First-principles data

At the r2SCAN+rVV10 level, an unsupported (101) nanosheet comprising 6 cationic layers of t-Hf₀.₅Zr₀.₅O₂ (P42/nmc) (indexed on a 3.6 × 3.6 × 5.2 Å cell, Hf and Zr in alternate planes, with 2 H2O taken up on each face, doped with 1 Ge for Hf per 45 Å² cell, dopants in the outermost cation layer at the face with the higher vacuum level before doping) (remark: not checked against measurements) shows a solution energy (taking up rutile GeO2 and giving off monoclinic HfO2) of -0.031 eV per Ge.